single Cr adatom at an A step (with a square microfacet) of Pt(111) by RPBE (remark: the same calculation in r2SCAN+rVV10 missed its lab check on barriers) => diffusion barrier for hops on the terrace above the step 0.144 eV, edge-diffusion activation barrier at the lower step edge (hop mechanism) 0.606 eV, E$_{hop}$ for descent over the step (from the upper edge) 0.383 eV, additional step-edge barrier for hopping down, taken as descent saddle energy minus terrace saddle energy 0.241 eV, push-out barrier for step descent, from the upper edge 0.208 eV, Ehrlich–Schwoebel barrier for exchange (step-descent saddle energy minus terrace saddle energy) 0.066 eV
single Pd adatom at an A step (with a square microfacet) of Cu(111) by RPBE (remark: the same calculation in r2SCAN+rVV10 missed its lab check on barriers) => diffusion barrier for hops on the terrace above the step 0.051 eV, edge-diffusion activation barrier at the lower step edge (hop mechanism) 0.341 eV, E$_{hop}$ for descent over the step (from the upper edge) 0.675 eV, additional step-edge barrier for hopping down, taken as descent saddle energy minus terrace saddle energy 0.586 eV, push-out barrier for step descent, from the upper edge 0.273 eV, Ehrlich–Schwoebel barrier for exchange (step-descent saddle energy minus terrace saddle energy) 0.184 eV
single Rh atom adsorbed at a close-packed step of Ag(100) by r2SCAN+rVV10 (remark: this method missed its lab check on barriers; the adatom is metastable, as it's lower once it enters or rearranges the surface) => diffusion barrier for hops on the terrace above the step 0.899 eV, edge-diffusion activation barrier at the lower step edge (hop mechanism) 0.516 eV, E$_{hop}$ for descent over the step (from the upper edge) 1.199 eV, additional step-edge barrier for hopping down, taken as descent saddle energy minus terrace saddle energy 0.302 eV, push-out barrier for step descent, from the upper edge 0.346 eV, Ehrlich–Schwoebel barrier for exchange (step-descent saddle energy minus terrace saddle energy) -0.551 eV
single Mo adatom at an A step (with a square microfacet) of Pd(111) by RPBE (remark: the same calculation in r2SCAN+rVV10 missed its lab check on barriers; the adatom is metastable, as it's lower once it enters or rearranges the surface; functionals disagree on its spin; the slab's magnetism may be an artefact) => diffusion barrier for hops on the terrace above the step 0.078 eV, edge-diffusion activation barrier at the lower step edge (hop mechanism) 0.796 eV, E$_{hop}$ for descent over the step (from the upper edge) 0.979 eV, additional step-edge barrier for hopping down, taken as descent saddle energy minus terrace saddle energy 0.901 eV, push-out barrier for step descent, from the upper edge 0.288 eV, Ehrlich–Schwoebel barrier for exchange (step-descent saddle energy minus terrace saddle energy) 0.210 eV
single Sb adatom at a close-packed step of fcc Co(100) by r2SCAN+rVV10 (remark: this method missed its lab check on barriers) => diffusion barrier for hops on the terrace above the step 0.654 eV, edge-diffusion activation barrier at the lower step edge (hop mechanism) 0.281 eV, E$_{hop}$ for descent over the step (from the upper edge) 0.840 eV, additional step-edge barrier for hopping down, taken as descent saddle energy minus terrace saddle energy 0.221 eV, push-out barrier for step descent, from the upper edge 0.794 eV, Ehrlich–Schwoebel barrier for exchange (step-descent saddle energy minus terrace saddle energy) 0.175 eV